| Crystal | Symmetry | Case | Functional | Result |
|---|---|---|---|---|
| C5H4N2O2 | P21/m | at 1 GPa | r²SCAN+D3(BJ) | wavenumber of the lowest-lying optical phonon at the Brillouin zone centre (negative if imaginary) 52.45 cm⁻¹ |
| monoclinic C₈H₄N₂Se₂ | No. 14 | pressurized to 1.5 GPa | r²SCAN+D3(BJ)-ATM | volume 11 Å^3/atom |
| Pd7AuIn4 | P-6m2 | - | PET-OMat-S (machine-learned potential) | wavenumber of the lowest-lying optical phonon at the Brillouin zone centre (negative if imaginary) -33.18 cm⁻¹ |
| tetragonal Fe₅Pt₄Mn | No. 123 | - | GGA-PBEsol | compression modulus 203 GPa |